Calculated properties

## Cu3Au-type Ir3Nb, +3% axial strain along [110] at fixed cross-section
GGA-PBEsol results
computed band-gap energy: 0.00 eV

## scandium(III) selenide (Sc2Se3) (Immm, no. 71)
GGA-PBEsol results
remark: without LO-TO splitting
top zone-centre optical mode: 277 cm-1

## Pb3Pt4SiTi4 (Pmm2, no. 25)
PET-OMat-S (machine-learned potential) results
bulk elastic modulus: 135 GPa

## Rb2CdF2Cl2 (I4/mmm), at 1.5 GPa
r²SCAN results
ΔV/V0: -4.388 %

## Ga3P2As (P-4m2)
HSE results
computed band-gap energy: 2.03 eV

## MgS3SeZn3 (Amm2, no. 38), -3% (001) biaxial strain
r²SCAN results
cell parameter a: 3.788 Å
b-axis length: 7.588 Å
unit-cell edge length c: 11.46 Å
density ρ: 3.988 g/cm3
mean nearest-neighbour (NN) spacing: 2.342 Å
minimum distance from Se to its nearest neighbors: 2.429 Å

## Hf2N6NbZr3 (P3m1, no. 156)
vdW-DF3-opt1 results
DOS near EF (about ±0.4 eV): 0.344 states/eV per atom

## KSbSr (P4/nmm, no. 129)
PET-OMat-S (machine-learned potential) results
elastic constant C44: 2.68 GPa
Poisson's ratio (Hill): 0.335
aggregate compressional wave velocity VP: 2.729 km s⁻¹
transverse wave speed cT in a polycrystalline solid: 1.359 km s⁻¹
θD^el: 128.1 K

## Pd2AuZn3 (P4/mmm), +1.5% biaxial strain in the (001) plane
r²SCAN results
atomic volume: 14.6 Å³ per atom

## In6WO12 (R-3), -2.4% uniaxial strain along [0001]
PBE0 results
computed band-gap energy: 4.52 eV

## GeNbTi (P4/nmm, no. 129)
optB88-vdW results
atomic volume: 16.6 Å³ per atom

## monoclinic CNRb
GGA-PBEsol results
CBM effective mass: 1.07 m0

## Zr4GeSi (I422)
r²SCAN+rVV10 results
atomic volume: 19.6 Å³ per atom

## Ag2GaSnSr (Imm2, no. 44)
r²SCAN results
remark: without LO-TO splitting
top zone-centre optical mode: 198 cm-1

## Al2LiLu3 (P4/mmm, no. 123)
GGA-PBEsol results
lowest Γ-point phonon frequency excluding acoustic modes (imaginary reported as negative): 62.77 cm-1

## MgZnSeS (P1), +2.4% biaxial strain in the (001) plane, other dimensions held
r²SCAN results
lowest Γ-point phonon frequency excluding acoustic modes (imaginary reported as negative): 65.39 cm-1
mean electronic dielectric constant ε∞: 5.165
directionally averaged long-wavelength refractive index: 2.272

## CaF6Mn (R-3, no. 148), -1.5% uniaxial deformation along [0001]
r²SCAN results
atomic volume: 13.9 Å³ per atom

## Cd2Se3Te2Zn3 (R3m, no. 160), +1% (11-20) biaxial strain
HSE results
atomic volume: 28.1 Å³ per atom

## Ca2NiRh (Immm, no. 71)
HISS results
atomic volume: 19.7 Å³ per atom

## Ba2LaO6Ru (P-1, no. 2), (100) in-plane biaxial strain of +1%, no out-of-plane cell relaxation
TASK results
remark: not the ground state
magnetization M: 0.30 μB per atom

## F6MnW (R-3, no. 148)
HSE12s results
remark: doubtful
computed band-gap energy: 2.39 eV

## GeO6SnTi (P312, no. 149)
MACE-MPA-0+D3(BJ) (machine-learned potential) results
atomic volume: 10.6 Å³ per atom

## ScRuIn (I4mm)
PBEsol+DMFT results
largest long-lived d-shell local moment in the paramagnetic state: 0.030 μB
largest equal-time local magnetic moment of any d shell: 1.467 μB

## Ge5SiSn4 (Imm2, no. 44), -2% (010) biaxial strain
r²SCAN results
remark: without LO-TO splitting
top zone-centre optical mode: 358 cm-1

## IrN2PtSr2 (Pmmm, no. 47)
r²SCAN results
atomic volume: 18.7 Å³ per atom

## CdH5Rb3 (I4/mcm, no. 140), +0.8% (001) biaxial strain
revM06 results
computed band-gap energy: 5.66 eV

## copper germanium telluride (Cu2GeTe3) (Imm2, no. 44)
PET-OMat-S (machine-learned potential) results
atomic volume: 27.5 Å³ per atom

## Al3Ca2Ge4Sn (Cm, no. 8)
PET-MAD-S 1.6 (machine-learned potential) results
atomic volume: 22.7 Å³ per atom

## K2LiNaS4Zn2 (C222, no. 21)
WC results
ΔEf: -1.17 eV per atom

## Ag2Cs2KRbSb2 (Pm, no. 6)
r²SCAN results
highest Γ-point phonon frequency of the simulation cell: 187.4 cm-1
enthalpy of mixing ΔH_mix from the Ama2 end members CsRbAgSb and CsKAgSb: -0.388 meV per atom

## Sn2PbSi (R3m)
GGA-PBEsol results
elastic constant C33: 76.97 GPa
elastic constant C44: 16.29 GPa
Poisson's ratio (Hill): 0.316
aggregate compressional wave velocity VP: 3.384 km s⁻¹
transverse wave speed cT in a polycrystalline solid: 1.756 km s⁻¹
θD^el: 183.9 K

## O8SnTi3 (Immm, no. 71)
r²SCAN results
highest Γ-point phonon frequency of the simulation cell: 795.5 cm-1